Relaxed structures from a DFT study of Na on Hf's site in HfZrO4 (P-1)

They can include metastable forms and reference structures, such as a clean host or a free molecule. Learned potentials proposed many of the starting structures, and made any amorphous part.

A periodic cell (Hf11NaO48Zr12, charge +1), relaxed in HSE06:
72
Lattice="-6.0065 5.1987 -5.2178 -6.0416 -5.2094 -5.2139 -3.3502 0.0228 10.493" pbc="T T T"
O -8.609 -0.754 -7.181
Zr -10.356 0.154 -6.577
Hf -7.402 -2.373 -6.297
Hf -7.382 2.792 -6.276
O -9.105 1.722 -6.046
O -6.383 -3.996 -5.277
O -10.975 -1.28 -5.267
O -6.249 1.309 -5.082
O -11.368 1.268 -4.981
O -8.195 -1.661 -4.483
O -8.091 3.519 -4.429
Hf -9.836 -2.823 -4.112
Na -4.921 -2.673 -4.051
Hf -9.775 2.402 -4.101
Zr -6.904 -0.241 -3.69
Zr -12.081 -0.205 -3.584
O -8.596 0.911 -3.365
O -10.524 -1.342 -2.686
O -5.269 3.895 -2.71
O -5.444 -1.206 -2.559
O -5.802 1.402 -2.481
O -5.754 -3.954 -2.375
O -10.898 1.35 -2.413
O -7.768 -1.02 -1.846
O -2.509 -0.872 -1.837
O -7.637 4.279 -1.841
O -12.856 -0.926 -1.747
Zr -14.657 0.142 -1.47
Zr -9.314 0.199 -1.5
Zr -4.262 0.189 -1.508
Hf -6.414 -2.376 -1.066
Hf -6.468 2.817 -1.071
O -3.112 1.791 -0.833
O -8.086 -3.566 -0.671
O -8.139 1.692 -0.718
O -13.004 1.305 -0.43
O -10.003 -1.27 -0.079
O -4.87 -1.276 -0.043
O -10.446 1.304 0.201
O -5.378 1.255 0.165
O -12.996 0.716 0.734
O -7.218 -1.657 0.802
O -7.242 3.56 0.826
O -12.295 -1.745 0.865
Hf -8.882 -2.815 1.121
Hf -8.87 2.384 1.165
Zr -11.011 -0.273 1.526
Zr -0.823 -0.16 1.509
Zr -6.011 -0.214 1.572
O -7.705 0.891 1.913
O -2.539 0.96 1.853
O -7.676 -4.148 2.095
O -9.563 -1.351 2.526
O -4.417 -1.329 2.544
O -9.572 3.882 2.553
O -10.108 -3.842 2.702
O -10.059 1.348 2.78
O -4.891 1.335 2.77
O -6.786 -1.018 3.535
Zr -3.269 0.259 3.719
Zr -8.489 0.236 3.809
Hf -5.386 -2.346 4.144
Hf -5.574 2.814 4.172
O -7.256 1.699 4.498
O -9.286 -1.154 5.101
O -3.966 -1.247 5.154
O -9.113 3.906 5.183
O -4.419 1.297 5.348
O -6.313 -1.728 5.999
Hf -8.032 2.418 6.382
Zr -5.112 -0.098 6.796
O -6.876 0.833 7.031

A periodic cell (Hf11NaO48Zr12, charge +1), relaxed in DD-RSH-CAM:
72
Lattice="-6.0065 5.1987 -5.2178 -6.0416 -5.2094 -5.2139 -3.3502 0.0228 10.493" pbc="T T T"
O -8.618 -0.759 -7.195
Zr -10.356 0.148 -6.572
Hf -7.403 -2.378 -6.292
Hf -7.384 2.789 -6.272
O -9.095 1.705 -6.028
O -6.372 -4 -5.277
O -10.983 -1.286 -5.274
O -6.237 1.312 -5.075
O -11.357 1.26 -4.975
O -8.198 -1.653 -4.491
O -8.098 3.528 -4.442
Hf -9.831 -2.826 -4.109
Hf -9.773 2.401 -4.104
Na -4.937 -2.662 -4.05
Zr -6.912 -0.236 -3.691
Zr -12.086 -0.209 -3.585
O -8.587 0.923 -3.348
O -10.536 -1.34 -2.691
O -5.284 3.899 -2.714
O -5.458 -1.194 -2.561
O -5.787 1.404 -2.472
O -5.743 -3.955 -2.368
O -10.887 1.349 -2.408
O -7.777 -1.024 -1.857
O -2.522 -0.891 -1.853
O -7.645 4.271 -1.853
O -12.864 -0.939 -1.762
Zr -14.653 0.133 -1.472
Zr -9.312 0.197 -1.498
Zr -4.26 0.188 -1.508
Hf -6.421 -2.375 -1.069
Hf -6.473 2.814 -1.071
O -3.1 1.774 -0.809
O -8.083 -3.574 -0.662
O -8.134 1.681 -0.705
O -13.001 1.304 -0.429
O -10.011 -1.272 -0.084
O -4.88 -1.283 -0.049
O -10.437 1.302 0.205
O -5.366 1.252 0.172
O -12.988 0.745 0.73
O -12.3 -1.732 0.848
O -7.222 -1.651 0.79
O -7.248 3.566 0.814
Hf -8.876 -2.817 1.122
Hf -8.869 2.384 1.164
Zr -11.01 -0.281 1.523
Zr -0.828 -0.16 1.51
Zr -6.017 -0.215 1.572
O -7.697 0.9 1.923
O -2.529 0.967 1.87
O -7.673 -4.152 2.1
O -9.576 -1.355 2.518
O -4.429 -1.329 2.539
O -9.581 3.886 2.552
O -10.097 -3.851 2.706
O -10.045 1.347 2.785
O -4.876 1.332 2.776
O -6.785 -1.016 3.515
Zr -3.264 0.257 3.722
Zr -8.482 0.236 3.807
Hf -5.387 -2.344 4.134
Hf -5.577 2.812 4.172
O -7.248 1.685 4.516
O -3.978 -1.252 5.148
O -9.3 -1.144 5.092
O -9.121 3.907 5.179
O -4.409 1.296 5.355
O -6.331 -1.708 5.984
Hf -8.027 2.421 6.385
Zr -5.112 -0.088 6.808
O -6.857 0.861 7.062
